{"compound": "rhombohedral In4LiI5", "space_group": "R-3m, #166", "system": "on the lattice of Ag4LiI5", "method": "DFT-r2SCAN", "density of states within about 0.2 eV of the Fermi level [states/eV per atom]": 0.028}
{"compound": "tetragonal Fe3Cu", "space_group": "I4/mmm, #139", "method": "DFT (LDA)", "density of states within about 0.2 eV of the Fermi level [states/eV per atom]": 1.143, "mean Fermi velocity [10⁵ m/s]": 2.503, "spin polarisation near the Fermi level [%]": -43.18, "largest spin moment on one atom [μB]": 2.411}
{"compound": "Ti3Mg2", "space_group": "R-3m", "system": "-2.4% biaxial strain in the (0001) plane", "method": "LDA (VWN)", "density of states within about 0.2 eV of the Fermi level [states/eV per atom]": 1.544, "spin polarisation near the Fermi level [%]": 4.89, "largest spin moment on one atom [μB]": 0.556}
{"compound": "orthorhombic MoTaW4", "space_group": "Cmmm, #65", "method": "LDA (VWN)", "density of states within about 0.2 eV of the Fermi level [states/eV per atom]": 0.414}
{"compound": "Mg6Ga2N", "space_group": "Fm-3m", "method": "DFT-PBEsol", "density of states within about 0.2 eV of the Fermi level [states/eV per atom]": 0.437}
{"compound": "rhombohedral In4GaAsSb4", "space_group": "R3m, #160", "system": "at 1.5 GPa", "method": "DFT-PBEsol", "density of states within about 0.2 eV of the Fermi level [states/eV per atom]": 0.046}
{"compound": "orthorhombic Sr2Au", "space_group": "Pnnm, #58", "method": "HISS", "density of states within about 0.2 eV of the Fermi level [states/eV per atom]": 0.552}
{"compound": "RuPdAs", "space_group": "P4/nmm", "method": "DFT-r2SCAN", "density of states within about 0.2 eV of the Fermi level [states/eV per atom]": 1.171, "Drude plasma energy (mean over directions) [eV]": 3.796, "Drude plasma energy (in the basal plane) [eV]": 4.189, "Drude plasma energy (along c) [eV]": 2.852, "resistivity times mean free path, ρλ (mean over directions) [10⁻¹⁶ Ω m²]": 9.698, "resistivity times mean free path, ρλ (in the basal plane) [10⁻¹⁶ Ω m²]": 8.608}